First-principles data

* monoclinic hafnium dioxide (P2_1/c, monoclinic), complex formed by a Sc dopant on a Hf site and interstitial Cu (Sc_{Hf}–Cu_{i}), charge +2, atom: O with 1 Cu at 1.82 Å, 2 Hf at 2.16 to 2.22 Å and 1 Sc at 2.23 Å, 1.8 Å from the defect: HSE06 ΔSCF on r2SCAN geometries (remark: such values missed their lab check) oxygen 1s core-electron binding energy minus its value at the same site in the defect-free lattice 1.24 eV, O 1s XPS chemical shift vs. the mean of all oxygen sites in the defect-free crystal 0.98 eV
* adsorbed manganese cluster of 5 atoms on single-layer MoS2, lowest-energy structure found, unreacted with the surface: GGA-PBEsol (remark: the same calculation in r2SCAN+rVV10 missed its lab check; rests on an intact structure that is metastable against reacting with the surface) dissociation energy for loss of one atom as an isolated adatom 1.42 eV
* Br-covered InP(110) at a coverage of 10.9 Br atoms/nm², starting from the clean surface, 1.47 nm² surface cell: HSE06//r2SCAN+rVV10 (remark: a rebuilt layer, which a real surface needn't reach; r2SCAN+rVV10 missed its lab check on level shifts) vacuum level offset between the modified and unmodified surfaces (modified minus unmodified), referenced to the bulk-like region of the slab 1.36 eV
* rhombohedral barium titanium oxide (R3m, rhombohedral), P dopant on an O site (P_{O}), Δμ_i = 0 for all elements, relative to the elemental phases: HSE (remark: not checked against measurements) midgap formation energy 3.99 eV, thermodynamically stable charge state at E_F = E_VBM + E_g/2 5 e, formation energy at the VBM for charge state +5 -6.41 eV, formation energy at the VBM for charge state +3 -1.12 eV, formation energy at the VBM for charge state -1 10.32 eV
* a-In-Ga-O (cation ratio In:Ga = 2:1), O atom (bonded to 3 In and 1 Ga; 2.38 Å from the defect) at an O vacancy holding one H (charge +1; as H on metal; the missing O was bonded to 2 In and 1 Ga; nearest metals Ga at 2.0 Å, In at 2.1 Å, In at 2.2 Å, In at 3.4 Å and In at 3.6 Å): HSE06 on r2SCAN geometries (remark: such values missed their lab check; a learned potential made the glass; includes a lasting rearrangement of the glass) C_Q (e²qQ/h) of ¹⁷O 2.09 MHz
* amorphous phase of In-Ga-Zn-O with 2:1:1 cation stoichiometry, O atom (bonded to 3 In; 3.89 Å from the defect) at an O vacancy with one H 3.1 Å away (charge -1; as H on metal; the missing O was bonded to 1 Ga and 2 Zn; the metals nearest to the vacant site are Zn at 1.6 Å, Ga at 1.6 Å, Zn at 2.2 Å, Zn at 2.6 Å and In at 3.3 Å): r²SCAN (remark: not checked against measurements; a learned potential made the glass; the structure isn't a minimum in HSE06; it may ionize in a larger cell; metals trap two of the electrons, and in HSE06 such forms are almost never as stable as charge +1; without the cell's charged background, about 0.2 eV higher per unit of positive charge; with the core hole its sign may differ) initial-state O 1s core-level shift (CLS) from the mean O binding energy in the defect-free film -0.54 eV, O 1s binding energy shift in the initial-state approximation, relative to the same atom without the defect -0.02 eV
* Nb4N3 (I4/mmm, tetragonal), vanadium diffusing by the vacancy mechanism, on the Nb sublattice, in a pair with one Nb vacancy: RPBE on r2SCAN geometries (remark: not checked against measurements) E_b(solute–vacancy), with E_b > 0 for attraction -0.02 eV
* perovskite SrZrO3 with 2 substitutional Er_Zr and 1 V_O in 8 formula units, lowest-energy configuration found, zero stress, space group Pm, pseudocubic axes with a ≤ b ≤ c: PBEsol on r2SCAN+rVV10 geometries (remark: this method missed its lab check) aa component of the electronic dielectric tensor 4.51, b-axis optical permittivity 4.46, optical dielectric constant along the c axis 4.46
* CH3 adsorbed on Ir(111) precovered with 1.9 hfac per nm², 1.61 nm² cell, hfac: hexafluoroacetylacetonate: rev-vdW-DF2 (remark: this method missed its lab check on clean surfaces; the clean surface's cell may differ in width) change in adsorption energy relative to the clean surface (positive = weaker binding) 0.15 eV
* amorphous SiC:H dielectric whose H atomic fraction is 42% (represented by Si40C44H60), reaction Si-C + HCl → Si-Cl + H-C of one molecule with one Si-C bond, at one 1.88 Å bond picked for a low transition state, with the attacked Si bonded to 3 C and 1 Si, and the leaving C to 2 H and 2 Si at angles of 111°, 111° and 112° to the bond, with the molecule beside it, before it reacts: r2SCAN+rVV10 (remark: the glass is a bond-switching model) Si···C separation of the attacked centre and the leaving atom 1.88 Å, Si(attacked)–Cl(molecule) distance 4.03 Å, distance between the attacking molecule's chlorine and the transferring hydrogen 1.31 Å, C···H distance (leaving atom to transferred atom) 3.50 Å
* clean MgO(100), F atom (bonded to 5 Mg of the surface) of reacted hexafluorobutadiene (split into C4F5 (on Mg and O) and F (on Mg)), coverage 0.71 × 10¹⁴ cm⁻²: HSE06 ΔSCF on r2SCAN+rVV10 geometries (remark: not checked against measurements; other products may be lower) core-level F 1s binding-energy shift relative to F bonded to C in gaseous C4F6, F-C 1.31 Å -4.73 eV
* reaction intermediate of MoCl4 + Al(C2H5)3 → Mo(C2H5)Cl3 + Al(C2H5)2Cl (ligand exchange, gas phase), S = 1, with both the original and the newly formed bonds: r2SCAN-D4//ωB97X-D3(BJ) (ωB97X-V for some structures) (remark: not checked against measurements) relative enthalpy at 298 K (vs. separated reactants) -106.5 kJ/mol
* zinc-blende SiGe, Tc dopant on a Si site (Tc_{Si}), an ordered alloy, charge 0, spin 1/2, about D2d symmetry, nucleus: Si with 4 Ge at 2.40 to 2.41 Å, 3.93 Å from the atom with the most spin, mean of 4 alike: PBEsol on HSE06 geometries (remark: another electronic state than HSE06's; not a gapped ground state in this method) net unpaired spin inside the atomic Voronoi polyhedron 0.010 electrons
* Ta4N5 (I4/m, tetragonal), V_Ta–C complex, 1 N around C, host N atoms off their lattice positions, vacancy creation counted, CH4 precursor with H2 by-product, pure Ta reference: r2SCAN+rVV10 on rescaled r2SCAN geometries (remark: not checked against measurements; a site further from the vacancy may bind it more) heat of solution without zero-point correction 6.40 eV, zero-point-corrected dissolution energy (zero-point term from r²SCAN) 5.89 eV
* H_fcc/Ru(0001) at θ_H = 1, C atom (in a molecule with no bond to the surface; bonded to 3 H and C; one of 2 alike) of intact adsorbed SiMe3(NEt2), coverage 0.99 × 10¹⁴ cm⁻²: r2SCAN+rVV10 (remark: at best metastable, as a reacted form is lower) carbon–hydrogen bond length 1.09 Å, length of the C–C bond 1.53 Å, height above the topmost non-hydrogen atom of the adsorbate-free surface 3.9 Å
* amorphous phase of In-Ga-Zn-O with 2:3:1 cation stoichiometry, Ga atom (bonded to 4 O; 3.37 Å from the defect) at interstitial H (charge +1; as a hydroxyl; nearest metals Ga at 2.6 Å, Zn at 2.6 Å, In at 2.7 Å, In at 2.7 Å and In at 2.7 Å): LAK on r2SCAN geometries (remark: such values missed their lab check; a learned potential made the glass; the structure isn't a minimum in HSE06; includes a lasting rearrangement of the glass) C_Q (e²qQ/h) of ⁷¹Ga -8.1 MHz
* reaction Hf(CH3O)(MeCp)2(CH3)* + H* → Hf(CH3O)(MeCp)2* + CH4* on Hf/N-terminated HfN(100): harmonic transition-state theory on rev-vdW-DF2 (remark: this method missed its lab check on barriers; the barrier may be far too high, as the path may not begin at the reactant's lowest pose) log10 of the forward rate coefficient in s⁻¹ per surface site at 200 °C, for unit coverages of the reactants -12.5, log10 of the forward rate coefficient in s⁻¹ per surface site at 300 °C, for unit coverages of the reactants -8.4, log10 of the forward rate coefficient in s⁻¹ per surface site at 400 °C, for unit coverages of the reactants -5.4, log10 of the backward rate constant in site⁻¹ s⁻¹ at 300 °C and unit coverages -7.4
* GeO2 on Ge(001), O atom (bonded to 2 Ge at 1.76 Å with an angle of 136°; 3.5 Å from the defect's centre; 0.9 Å into the amorphous GeO2 from the interface) at a Ge dangling bond (backed by three Ge) (charge 0; spin moment 1 μB; 1.5 Å into the Ge from the interface) in a stack: HSE06 ΔSCF (remark: atoms' shifts narrowly missed their lab check; one small model of the interface; the mean of any spin-split line) O 1s XPS peak shift toward higher binding energy from the average position inside the amorphous GeO2 before the defect is introduced -1.01 eV
* BN in the cubic F-43m structure with 1.56% of the B atoms replaced by Sn (1.3×10²¹ cm⁻³), neutral dopants in a periodic supercell, undoped r2SCAN lattice parameters, without SOC: TASK on r2SCAN geometries (remark: the same calculation in HSE06 missed its lab check) Fermi energy E_F above the valence-band maximum (VBM) 5.814 eV, electron conductivity effective mass 0.419 mₑ, intraband plasma frequency 2.09 eV
* GaAs (gallium(III) arsenide), complex formed by Ga on the As site and Ga on the As site (Ga_{As}–Ga_{As}), charge -1, spin 1/2, about C1 symmetry, nucleus: Ga with 4 Ga at 2.39 to 2.55 Å, part of the defect and with the most spin: DD-PBE0 on HSE06 geometries (remark: sensitive to the k-mesh) net unpaired spin inside the atomic Voronoi polyhedron 0.189 electrons
* interstitial Rh in organosilicate glass (SiCOH) with CH2 making up a quarter of the inter-silicon bridges, E_F − E_VBM = E_g/2: r²SCAN (remark: not checked against measurements; the glass is a bond-switching model) energetically favored charge state 0.00 e
* otherwise clean Si(001)-2×1 with one C atom at the nearest like top-layer site not bonded to the site, reaction PH2* → PH* + H* (decomposition of an adsorbed fragment; the group's H moves to a surface Si atom that is two bonds from its site) at the two atoms of one dimer (Si-PH2 and Si-H), 2.36 nm² surface cell: transition-state theory on r2SCAN+rVV10 (remark: this method missed its lab check on barriers; a bare dimer is flat rather than buckled in some state) log₁₀ of the first-order rate constant for barrier crossing at 400 °C, in s⁻¹ 6.4, log₁₀ of the first-order rate constant for barrier crossing at 600 °C, in s⁻¹ 7.8, log₁₀ of the first-order rate constant for barrier crossing at 800 °C, in s⁻¹ 8.7, log₁₀ of the first-order rate constant for barrier crossing at 1000 °C, in s⁻¹ 9.3
* amorphous In-Ga-Zn oxide (In:Ga:Zn = 2:1:3), Zn atom (bonded to 5 O at 2.00 to 2.14 Å), defect-free, quenched sample 7: r²SCAN (remark: such values missed their lab check; a learned potential made the glass) ⁶⁷Zn NMR quadrupolar coupling parameter C_Q 7.7 MHz, EFG tensor asymmetry 0.41
* GaAlSb2 (P-4m2), In on Ga's site, an ordered alloy, with the pure elements as reservoirs: rev-vdW-DF2 with HSE06 band edges (remark: not checked against measurements) midgap formation energy 0.28 eV, thermodynamically stable charge state at E_F = E_VBM + E_g/2 0.00 e
* amorphous Al2O3 on amorphous In3GaZn2O8, O atom (bonded to 1 H at 0.98 Å, 2 In at 2.11 to 2.26 Å and 1 Zn at 2.18 Å; bonded to the added H; 6.2 Å into the amorphous In3GaZn2O8 from the interface) at an O vacancy with added 2 H (charge +4; 6.8 Å into the amorphous In3GaZn2O8 from the interface) in a stack: HSE06 ΔSCF (remark: atoms' shifts narrowly missed their lab check; one small model of the interface; includes a wider rearrangement of the stack; an unsure alignment; the passivant doesn't stay bonded at the defect; the defect has rebonded away from its first site) E_B(O 1s, with defect) − E_B(O 1s, same atom without defect) 2.60 eV
* Al7BN8 (Cm), Nb on Al's site, an ordered alloy, on the 4b site with 4 N neighbours at a mean 1.90 Å, in the growth that favours it most, with chemical potentials relative to the elements of -0.81 eV for Nb and -1.41 eV for Al: r2SCAN with HSE06 band edges (remark: the host itself is unstable; the chemical potentials are unsure; not checked against measurements) formation energy at the VBM for charge state +2 -3.44 eV, formation energy at the VBM for charge state +1 -0.49 eV, formation energy at the VBM for charge state 0 3.08 eV, formation energy at the VBM for charge state -1 7.32 eV, formation energy at the VBM for charge state -2 12.01 eV, formation energy at the VBM for charge state -3 17.16 eV
* regular Si-Si bond with added H and Cl near the interface of Si4O5N2 on Si(001), d_int = 1.0 Å (in Si, from interface #1): HISS (remark: one site in one model; shallow levels aren't counted; the defect moves or rebonds away from this site) stable charge state throughout the Si band gap 0.00 e
* β-Si3N4(0001) slab with 6.0 NH2 and 6.0 NH surface sites per nm², reaction N-H* + YCp3 → N-Y(C5H5)2* + CpH (first ligand exchange), 1.50 nm² supercell: rev-vdW-DF2//r2SCAN+rVV10 (remark: not checked against measurements) reactant adsorption energy (negative if bound) -0.91 eV, overall reaction energy ΔE (isolated reactants → isolated products) 0.65 eV, final-state energy with the by-product desorbed, referenced to the isolated reactants (best site found) 0.38 eV, pre-desorption reaction energy E_rxn (vs. separated reactants) 0.05 eV, gaseous product desorption energy 0.60 eV
* amorphous phase of In-Ga-Zn-O with 1:4:1 cation stoichiometry, O atom (bonded to 3 Ga; 2.80 Å from the defect) at an O vacancy holding two H (charge 0; as two H on metals; the missing O was bonded to 3 Ga and 1 Zn; nearest metals Ga at 1.7 Å, Ga at 2.0 Å, Ga at 2.4 Å, Zn at 2.7 Å and Ga at 3.5 Å): HSE06 on r2SCAN geometries (remark: such values missed their lab check; a learned potential made the glass) C_Q (e²qQ/h) of ¹⁷O 3.30 MHz
* Co monomer on Ta(110) with a quarter of the first-layer atoms replaced by Cu: r2SCAN+rVV10 (remark: not checked against measurements; the adatom is metastable, as it's lower once it enters or rearranges the surface; functionals disagree on its spin; the added element's arrangement is assumed) E_d (hopping, easiest direction) 0.821 eV, exchange diffusion barrier with a surface atom 0.637 eV
* AlAs (aluminum arsenide) (F-43m, cubic), under (110)[1-10] shear, all other stress components relaxed: RPBE shear force per unit deformed area at 42% shear strain 6.59 GPa, shear force per unit deformed area at 45.5% shear strain 6.52 GPa, shear force per unit deformed area at 49% shear strain 6.36 GPa
* amorphous InGaZnO4 with 6.9 OH per nm², band of the Ga-O stretch of O bonded to Ga and W (one mode per cell) at the reacting site before the step O-WF5* + H2O → O-WF4(OH)* + HF (earlier: WF6 binds at O-H and loses F as HF), 1.2 nm² cell: rev-vdW-DF2 (remark: not checked against measurements; one small patch, and a learned potential made the glass; less sure, as it couples to atoms that were held) I_IR per cell (E ⊥ surface) 12 km/mol